## tetragonal Bi2 Na1 Ta4 Zr2 [I4/mmm, No. 139], (001)-oriented surface
r2SCAN results
remark: on (001), next to Ta and Zr
r2SCAN final-state (FS) energy of H2 split into neighbouring adsorbates: -0.03 eV

## Sn2Sb [R-3m]
rev-vdW-DF2 results
volume per atom: 29.6 Å³/atom

## triclinic K2 Nb1 O6 Ta1 [P-1, No. 2]
HSE06 results
calculated minimum direct energy gap: 5.44 eV
calculated band gap with SOC: 5.43 eV
experiment: KTa0.5Nb0.5O3 (alloy): band gap = 3.6 eV

## monoclinic Cu2 In3 Sr3 [C2/m, No. 12]
r2SCAN results
G: 18 GPa
elastic modulus (E): 46 GPa

## cubic Ni1 Pd3 Sc4 [Im-3m, No. 229]
r2SCAN results
heat of formation: -0.78 eV atom⁻¹

## orthorhombic Hf3 Ni2 Si1 [Cmcm, No. 63]
r2SCAN results
density ρ: 11.38 g/cm3
cohesive energy E_c: 6.12 eV atom⁻¹
electronic density of states at the Fermi level N(E_F): 0.791 per eV per atom

## orthorhombic Mg2 Zn1 [Ibam, No. 72], (310)-oriented surface
r2SCAN results
E_surf: 0.87 J/m2

## hexagonal Hf1 Mg1 [P-6m2, No. 187]
r2SCAN+rVV10 results
net magnetic moment μ: 0.00 μB/atom

## K3Er2RhS6 [C2/m]
r2SCAN results
G: 29 GPa
elastic modulus (E): 74 GPa

## tetragonal As4 Be2 Si1 Sn1 [I-4, No. 82]
r2SCAN+rVV10 results
volume per atom: 20.4 Å³/atom

## cubic Fe1 Mn1 Ti1 V1 [F-43m, No. 216], (331)-oriented surface
r2SCAN results
E_surf: 2.27 J/m2

## rhombohedral Li1 Ni8 Si8 Te8 [R-3m, No. 166]
r2SCAN results
G: 24 GPa
elastic modulus (E): 62 GPa

## cubic Na1 Pd3 [Pm-3m, No. 221]
r2SCAN results
remark: the magnetic order is undecided
net magnetic moment μ: 0.12 μB/atom

## gamma′-TaCo3, (100)-oriented surface
r2SCAN results
E_surf: 2.73 J/m2

## monoclinic Al1 O32 Ti15 [C2, No. 5]
r2SCAN+U results
energy above the lowest-energy combination of other phases: 30 meV/atom

## LiFeIr3Al [P-6], neutral Fe vacancy
r2SCAN results
net moment change per monovacancy (ΔM_vac): -3.49 μB

## Bi2MgSe4 [Imma]
r2SCAN results
G: 27 GPa
elastic modulus (E): 67 GPa

## Ba7GdAlZrTi6O24 [R3m]
r2SCAN results
G: 74 GPa
elastic modulus (E): 188 GPa

## monoclinic Dy10 O34 Si9 Ti1 [Cm, No. 8]
r2SCAN results
G: 57 GPa
elastic modulus (E): 152 GPa

## CaPbAlNbO6 [R3]
r2SCAN results
heat of formation: -2.81 eV atom⁻¹

## KCuS [Pnma]
r2SCAN+rVV10 results
G: 5 GPa
elastic modulus (E): 13 GPa

## orthorhombic Al1 Cu1 Ga2 H3 N1 S1 Se5 Zn1 [Pmn2_1, No. 31]
rev-vdW-DF2 results
calculated difference between the minimum direct gap and the fundamental band gap of the freestanding monolayer: 0.00 eV
single-layer E_vac − E_VBM (E_vac − E_F for a metal): 2.03 eV
ΔE_vac across an isolated layer: 0.00 eV
calculated ΔE_g (free-standing 1L − bulk): -0.12 eV
total magnetic moment per area of an isolated single layer: 0 μB per nm²

## Cu2SiS3 [Cmc21], (110) surface
r2SCAN results
E_surf: 0.28 J/m2

## orthorhombic Hg2 S3 Zn1 [Cmc2_1, No. 36]
HSE06 with spin-orbit coupling results
calculated E_g: 1.25 eV